DFT results

In3Bi2O8 [C2/m, no. 12] was studied in DFT (r2SCAN), where its calculated band gap E_g equals 0.0 eV.
ScCuLa2O6 [P21/c, no. 14] was studied in r2SCAN+U with independent particles and r2SCAN+U's gap, at long wavelengths, where its IPA birefringence Δn(0) in the static limit equals 0.018 and its index of refraction n(λ → ∞) at the independent-particle level equals 2.58.
Within DFT (r2SCAN), Ni2AsSe [P-6m2, no. 187] (spin-orbit: if heavy) is found to have a r2SCAN electron-phonon resistivity at 300 K in the lowest-resistivity direction, including any SOC correction of 24.49 μΩ-cm, a maximum-to-minimum directional resistivity ratio from r2SCAN with any spin-orbit coupling correction of 1.08, a ρ_ph(77 K) from Ziman's formula (r2SCAN, with any SOC correction) of 4.39 μΩ-cm, a r2SCAN phonon-limited temperature coefficient of resistivity α at 300 K with any correction for spin-orbit coupling of 0.355 % per K, a Drude relaxation time at 300 K (r2SCAN, with any spin-orbit correction) of 7.4 fs and a plasma frequency ω_p (r²SCAN, with any spin-orbit correction) of 5.13 eV.
Cu2Be13Te14 [R3m] was studied in r2SCAN+rVV10, where its bulk modulus K equals 62 GPa.
Within r2SCAN+U, VSiO3 [R-3, no. 148] is found to have a mass per unit volume of 4.61 g cm⁻³.
defect-spinel aluminium sulphide was studied in DFT (r2SCAN), where its lattice contribution to the thermal conductivity at 300 K, maximized over direction (Boltzmann equation, r2SCAN functional) equals 6.15 W/(m K).
V2GaC [P63/mmc] (spin-orbit: if heavy) was studied in DFT (r2SCAN), where its r2SCAN electron-phonon resistivity at 300 K in the lowest-resistivity direction, including any SOC correction equals 17.50 μΩ-cm, its maximum-to-minimum directional resistivity ratio from r2SCAN with any spin-orbit coupling correction equals 2.46, its ρ_ph(77 K) from Ziman's formula (r2SCAN, with any SOC correction) equals 1.72 μΩ-cm, its r2SCAN phonon-limited temperature coefficient of resistivity α at 300 K with any correction for spin-orbit coupling equals 0.437 % per K, its Drude relaxation time at 300 K (r2SCAN, with any spin-orbit correction) equals 14.0 fs and its plasma frequency ω_p (r²SCAN, with any spin-orbit correction) equals 4.00 eV.
AlCuSi2P4 [I-4, no. 82] was studied in hybrid DFT (HSE06), where its calculated minimum direct energy gap equals 1.66 eV, its mass per unit volume equals 3.04 g cm⁻³ and its decomposition energy ΔE_d (compound minus competing phases) equals -11 meV per atom.
TaTi2HfN4 [P-6m2, no. 187] was studied in DFT (r2SCAN), where its calculated band gap E_g equals 0.0 eV.
Sr4O3 [R-3m] (spin-orbit: if heavy) was studied in DFT (r2SCAN), where its lowest principal resistivity ρ_min at 300 K (phonon scattering only) equals 40.31 μΩ-cm, its ratio of the resistivity along the least conductive direction to that along the most conductive equals 420.93, its ρ_ph(77 K) from Ziman's formula (r2SCAN, with any SOC correction) equals 8.96 μΩ-cm, its r2SCAN phonon-limited temperature coefficient of resistivity α at 300 K with any correction for spin-orbit coupling equals 0.376 % per K, its Drude relaxation time at 300 K (r2SCAN, with any spin-orbit correction) equals 31.0 fs and its plasma frequency ω_p (r²SCAN, with any spin-orbit correction) equals 1.62 eV.
Within DFT (r2SCAN), BiTl2Sb [Fm-3m, no. 225] is found to have a formation enthalpy of 0.2 eV per atom.
Within DFT (r2SCAN), BiY3LaTe3 [Pm-3m, no. 221] is found to have a calculated band gap E_g of 0.0 eV.
Within strained cells' stresses (r2SCAN), TlCuHfS3 [P21/m] (temperature: 900, bands: hse06, carriers: electrons, doping: 19) is found to have a longitudinal elastic constant supplied to AMSET of 78 GPa.
Ti2Sc [P6/mmm, no. 191] was studied in DFT (r2SCAN), where its formation enthalpy equals 0.1 eV per atom.
Within r2SCAN+U, CoGeNb2O8 [C2/m] is found to have a frequency of the lowest Γ-point optical mode of 88 cm-1.
Within DFT (r2SCAN), VCuTlCs2Te4 [P212121, no. 19] (temperature: 300) is found to have a four-phonon contribution to the total scattering rate of heat-carrying phonons at 300 K (BTE, r2SCAN) of 11.3 % and a phonon mean free path at 50% cumulative lattice thermal conductivity at 300 K (BTE, r2SCAN) of 15.3 nm.